Computed values

We ran RPBE on a single In adatom on Mo(110), with half a layer of O in threefold hollows (2×1) (unreacted with the surface) (remark: the same calculation in r2SCAN+rVV10 missed its lab check) and found that its adatom adsorption energy vs. free atom, sign chosen so that positive means bound is 2.04 eV.
We ran r²SCAN on C on N's site in wurtzite AlN (P63mc) (charge +4, Cs symmetry, atom: the defect's C, with 1 N and 2 Al as neighbours) and found that its largest principal self-force constant with all other atoms frozen is 51.1 eV/Å², its second-largest eigenvalue of the single-atom Hessian (all other atoms frozen) is 9.48 eV/Å² and its on-site IFC (softest axis, other atoms fixed) is 4.15 eV/Å².
We ran one-shot HSE06 on r2SCAN+rVV10 orbitals and geometries on an unsupported (100) thin film of β-phase (C2/m) Ga₂O₃ with a thickness of 6 cation layers (indexed on a 12.2 × 3.0 × 5.8 Å cell, 2×1 cell, bare, doped with 1 In for Ga per 35 Å² cell, dopants in the outermost cation layer) (remark: not checked against measurements) and found that its solution energy (taking up bixbyite In2O3 and giving off β-Ga2O3) is -0.100 eV per In.
When the band of the C-C stretch of CH2 bonded to two C (mixed with the rock of CH2 bonded to two C; wag of CH2 bonded to two C; the highest in wavenumber of 4 such; one mode per cell) at the reacting site after the step O-H* + Ir(EtCp)(cod) → O-Ir(cod)* + EtCpH (cod = 1,5-cyclooctadiene) on α-cristobalite SiO₂(101) slab bearing 4.9 single silanols (≡Si-OH) per square nanometer of surface (1.6 nm² cell) is calculated with PBEsol (remark: such values missed their lab check in r2SCAN+rVV10; another conformer than in r2SCAN+rVV10; the product may have lower forms), the ν̃_harm is 1070 cm-1.
We ran PBEsol on interstitial Co in cubic Y2O3 (Ia-3) (in the lowest form on its migration path) (remark: not checked against measurements) and found that its relaxation volume at charge +1, Fermi level at the top of the valence band is 3.9 Å^3 and its Ω_rel for q = +1 with EF at the conduction-band minimum is 8.0 Å^3.
When the dissociation of adsorbed SiH₂I₂ into adsorbed SiHI₂ and H on CO-precovered Co/Si-terminated CoSi(100) (3.4 CO/nm²) (1.17 nm² cell) is calculated with RPBE//rev-vdW-DF2 (remark: not checked against measurements; an adsorbed state may be short-lived), the reaction energy at infinite separation of the adsorbed species is -0.02 eV.
We ran r²SCAN on the Pd_P defect in hexagonal molybdenum phosphide (MoP) (P6̄m2, #187) and found that its net Bader charge of palladium is -0.62 e, its μ(Pd) is 0 μ_B, its relaxation volume ΔV_rel is 5.4 Å^3, its d_min(Pd-Mo) is 2.57 Å and its d_min(Pd-P) is 3.08 Å.
When the reaction GeH3SiH3(g) → GeH3* + SiH3* (dissociative adsorption) at the two atoms of one dimer (bare Si and bare Si) on otherwise Cl-covered Si(001)-2×1 (2.36 nm² cell) is calculated with transition-state theory on r2SCAN+rVV10 (remark: this method missed its lab check on barriers; a lower path may exist), the log10 of the pseudo-first-order rate constant (s⁻¹) for reaction of a free site with the gas at 1 Torr and 400 °C is 0.4, the log10 of the pseudo-first-order rate constant (s⁻¹) for reaction of a free site with the gas at 1 Torr and 600 °C is 0.8, the log10 of the pseudo-first-order rate constant (s⁻¹) for reaction of a free site with the gas at 1 Torr and 800 °C is 1.1, the log10 of the pseudo-first-order rate constant (s⁻¹) for reaction of a free site with the gas at 1 Torr and 1000 °C is 1.3, the common logarithm of the rate coefficient in s⁻¹ for reaction from the adsorbed state at T = 400 °C is 6.1 and the common logarithm of the rate coefficient in s⁻¹ for reaction from the adsorbed state at T = 600 °C is 7.6.
We ran r2SCAN molecular dynamics on the recoil ejection of Hf(NH2) from the surface of amino-functionalized m-HfO₂(001) with bridging NH₂ at 3.8 per nm² and bridging OH at 3.8 per nm² (kick along the outward normal to the group Hf(NH2) as a whole with ligands that it shared with its neighbours, which has 5 Hf-O and 1 N-Hf bonds to the surface and whose Hf lies 2.15 Å below the highest atom, 1.06 nm² cell at 0 K) (remark: not checked against measurements; may be off, as the trajectory didn't conserve energy well) and found that its estimated residual outward kinetic energy of HfO(NH₂)(OH) after escape, for a recoil energy of 14.65 eV is 0.54 eV.
We ran r2SCAN molecular dynamics on the recoil ejection of F from the surface of fluorinated anatase TiO2(101), with 5.2 terminal F and 5.2 bridging F per nm² (kick along the outward normal to the F atom, which has 1 F-Ti bond to the surface and is outermost, 1.16 nm² cell at 0 K, one trajectory after a recoil of 6.392 eV) and found that its force pulling the F atom back toward the surface at 7.02 fs is 4.10 eV/Å, its force pulling the F atom back toward the surface at 15.72 fs is 3.04 eV/Å, its force pulling the F atom back toward the surface at 27.25 fs is 1.72 eV/Å, its force pulling the F atom back toward the surface at 39.7 fs is 0.81 eV/Å and its force pulling the F atom back toward the surface at 57.43 fs is 0.27 eV/Å.
When the Ta_Ga defect in cubic Ga₃AlP₄ (P4̄3m, #215) (an ordered alloy) is calculated with HSE06 (remark: spin-orbit coupling matters here, and is left out; less sure for a partly filled d or f shell), the (+2/+1) double donor level above the valence band is 0.39 eV, the (+2/+1) double donor level below the conduction band is 1.90 eV, the (+1/0) donor level above the valence band is 1.01 eV and the (+1/0) donor level below the conduction band is 1.28 eV.
We ran r²SCAN on β-Ga₂O₃:Bi (C2/m) with [Bi] = 3.2×10²¹ cm⁻³ (8.33% of the Ga sites) (periodic array of neutral dopants, site beside 6 O, at the undoped r2SCAN lattice, no spin-orbit coupling) (remark: not checked against measurements; the conduction band edge is ill-defined) and found that its shift of the lowest split CBM level upon doping is -2.143 eV, its CB-edge spectral weight in the lowest split level is 37 %, its dopant-induced shift of the second-lowest CBM sublevel is 0.747 eV and its Bloch spectral weight of the next-to-lowest level of the split CB edge is 57 %.